intermetallic BaLa₂Ni₄Ga₂ in C2/m, No. 12 by r2SCAN => Ni 3d PDOS per atom integrated over occupied states 8.9, occupied Ni 3d band center relative to the Fermi level -1.79 eV, Ga 4s PDOS per atom integrated over occupied states 1.3, occupied Ga 4s band center relative to the Fermi level -6.79 eV, Ga 4p PDOS per atom integrated over occupied states 2.6, occupied Ga 4p band center relative to the Fermi level -2.49 eV